Simulation summary

formula	space group	case	functional	remark	result
diamond cubic Si	Fd-3m, no. 227	(S_Si + Fᵢ) complex, charge +1, atom: S with 3 Si at 2.29 to 2.30 Å and 1 F at 2.46 Å, part of the defect	HSE06 ΔSCF on r²SCAN geometries	such values missed their lab check, which had only other elements; one k-point can split like atoms by about 0.3 eV; less sure, as charge may have moved towards the hole	core-level S 2p binding-energy shift (relative to S on Si's site at charge 0) 0.19 eV
2H-WS2	P63/mmc	Nb on W's site, 2H polytype, at the measured lattice, charge -1, atom: S with 2 W at 2.40 Å and 1 Nb at 2.44 Å, 2.4 Å from the defect	PBEsol ΔSCF on r²SCAN geometries	such values missed their lab check, which had only other elements	core-level S 2p binding-energy shift (relative to the perfect crystal) -0.74 eV
low quartz (SiO₂)	-	(S_O + Cuᵢ) complex, charge +1, atom: S with 2 Si at 2.12 to 2.13 Å and 1 Cu at 2.13 Å, part of the defect	PBEsol ΔSCF on r²SCAN geometries	such values missed their lab check, which had only other elements	core-level S 2p binding-energy shift (relative to S on O's site at charge 0) 1.61 eV
2H-MoS2	P63/mmc	interstitial H next to interstitial H, 2H polytype, at the measured lattice, charge 0, atom: S with 3 Mo at 2.38 to 2.40 Å, 2.2 Å from the defect	HSE06 ΔSCF on r²SCAN geometries	such values missed their lab check, which had only other elements	core-level S 2p binding-energy shift (relative to the perfect crystal) 0.07 eV